DFT results

| Formula | Symmetry | Case | Theory | Remark | Result |
|---|---|---|---|---|---|
| TiCu2Al | Fm-3m | Re substituting for Cu, 12.5% Re | PBEsol | - | electronic DOS in a window of about ±0.4 eV centered on the Fermi energy 0.491 states/eV per atom |
| MgHg<sub>3</sub>Zn<sub>2</sub>Te<sub>6</sub> | P3m1, no. 156 | neutral Hg<sub>i</sub> center, 36-atom supercell, referenced to the pure elements | LDA | doubtful: it includes the strain energy of another functional's geometry | defect formation enthalpy ΔH<sub>f</sub> 1.19 eV |
| V<sub>4</sub>ZnGeC<sub>2</sub> | P-6m2, no. 187 | N<sub>C</sub> center, sublattice concentration 1/8 | SevenNet-0 (machine-learned potential) | - | substitutional energy -0.90 eV |
| HfTi<sub>3</sub>C<sub>2</sub> | P-3m1, no. 164 | neutral Ti<sub>Hf</sub> center, 36-site supercell | r2SCAN | - | electronic DOS in a window of about ±0.4 eV centered on the Fermi energy 0.764 states/eV per atom |
| Ga<sub>4</sub>Al<sub>2</sub>P<sub>3</sub>Sb<sub>3</sub> | Pm, no. 6 | neutral V<sub>P</sub> center (site 1 of 3), 24-site supercell | HSE06 | - | computed E<sub>gap</sub> (HOMO-LUMO) 0.000 eV |
| Zr<sub>6</sub>FeSn<sub>2</sub> | P-62m, no. 189 | neutral Zr<sub>i</sub> center, 27-atom supercell, referenced to the pure elements | PET-MAD-S 1.6 (machine-learned potential) | - | defect formation enthalpy ΔH<sub>f</sub> 3.64 eV |
| Ti<sub>2</sub>VSi<sub>2</sub> | P4/mbm, no. 127 | (100) surface plane, 6.4 Å thick | r2SCAN | - | electronic DOS in a window of about ±0.2 eV centered on the Fermi energy 0.458 states/eV per atom; spin polarization near the Fermi level -27.83 %; largest on-site spin moment 2.083 μ_B |
| Zn<sub>3</sub>SSe<sub>2</sub> | I-4m2, no. 119 | (100) surface plane, 7.8 Å thick | HSE06 | - | CBM depth below vacuum 3.39 eV |
| Zr<sub>4</sub>NbN<sub>4</sub> | I4/m, no. 87 | (100) surface plane, 7.1 Å thick | HSE06 | - | workfunction 2.34 eV |
| Ta5Nb3C8 | R-3m | Hf substituting for Nb (site 2 of 2), 16.7% Hf | r2SCAN | - | lattice parameter a 3.167 Å; c lattice constant 62.07 Å; average nearest-neighbor distance at the 6-coordinate dopant site 2.287 Å; ΔV<sub>atom</sub>/V<sub>atom</sub> 0.589 % |
| TlInTiF<sub>6</sub> | Cm, no. 8 | S<sub>F</sub> center (site 3 of 4), sublattice concentration 1/24 | HSE06 | - | substitutional energy 4.11 eV |
| Ir2CoAl | P3m1 | (11-20) surface, 4.1 Å film | LDA | doubtful: it includes the strain energy of another functional's geometry | surface energy per unit area 3.13 J/m^2 |